Calculated properties

* gas-phase reaction Ru(C2H5)Cp(CO)2 + C6H5OH → Ru(OC6H5)Cp(CO)2 + C2H6, second reactant: a molecular model of a phenolic hydroxyl; surface modeled: an oxidised carbon mask, or a resist: ωB97X-D3(BJ) entropy change of the reaction at 298 K and 1 bar -22.8 J/(mol K), zero-point energy correction to the reaction enthalpy -3.9 kJ/mol
* gas-phase reaction TiBr3Cl + HCl → TiBr2Cl2 + HBr: ωB97X-D3(BJ) entropy change of the reaction at 298 K and 1 bar 6.4 J/(mol K), zero-point energy correction to the reaction enthalpy -0.7 kJ/mol
* gas-phase ligand exchange Ti(CH3)2Cp2 + AlCl3 → Ti(CH3)Cp2Cl + Al(CH3)Cl2: ωB97X-D3(BJ) entropy change of the reaction at 298 K and 1 bar 21.0 J/(mol K), zero-point energy correction to the reaction enthalpy 1.2 kJ/mol
* the gas-phase ligand exchange InHF2 + SiH4 → InH2F + SiH3F: ωB97X-D3(BJ) entropy change of the reaction at 298 K and 1 bar 7.5 J/(mol K), zero-point energy correction to the reaction enthalpy 0.4 kJ/mol